Simulation summary

a-SiO₂ (1 OH : 6 Si) with a single Ni interstitial, charge 0, mean over cells | r2SCAN+rVV10 on r2SCAN geometries (remark: not checked against measurements; the glass is a bond-switching model; a lower path may be missing) | effective migration barrier over 10 Å, measured from the lowest site 2.08 eV
Ag atom dissolved interstitially in amorphous TiO₂, charge +1, mean over cells | r2SCAN+rVV10 on r2SCAN geometries (remark: not checked against measurements; a learned potential made the glass; a lower path may be missing) | effective migration barrier over 10 Å, measured from the lowest site 1.70 eV